{"formula": "(001) KAuCl4 surface", "sg": "P2_1/c, monoclinic", "case": "6.0 Å film", "xc": "GGA-PBEsol", "surface energy [J/m2]": 0.08}
{"formula": "MoAl5", "sg": "C2/c", "case": "Sr substituting for Mo, 1 in 6", "xc": "r²SCAN", "lattice constant a [Å]": 8.629, "lattice constant b [Å]": 4.977, "lattice constant c [Å]": 9.338, "mean distance from the doped site to its 12 nearest neighbours [Å]": 2.943, "change in volume per atom [%]": 4.907}
{"formula": "(10-11) Cu3Al2 surface", "sg": "R-3m, rhombohedral", "case": "9.3 Å film", "xc": "GGA-PBEsol", "work function [eV]": 4.41}
{"formula": "VMnAl2", "sg": "F-43m", "case": "(110) surface, 4.1 Å film", "xc": "r2SCAN+rVV10", "remark": "doubtful", "calculated band gap [eV]": 0.00}
{"formula": "GdCuS2", "sg": "P2_1/c, monoclinic", "xc": "HSE", "largest spin moment on one atom [μB]": 7.018}
{"formula": "(110) Ta2NbWC4 surface", "sg": "P4mm, tetragonal", "case": "11.1 Å film", "xc": "r²SCAN", "mean distance to the nearest neighbour [Å]": 2.145, "distance between the film's outermost nuclei [Å]": 9.094, "shortest distance between two atoms [Å]": 2.024}
{"formula": "Zr3MnAl3Si2", "sg": "P-62m, hexagonal", "case": "neutral zirconium-on-silicon antisite (Zr_Si), 27-atom cell", "xc": "MGGAC", "density of states within about 0.4 eV of the Fermi level [states/eV per atom]": 0.464}
{"formula": "TiNbZn2", "sg": "P4/mmm", "case": "neutral C interstitial, 32-atom cell", "xc": "TM", "density of states within about 0.4 eV of the Fermi level [states/eV per atom]": 0.650}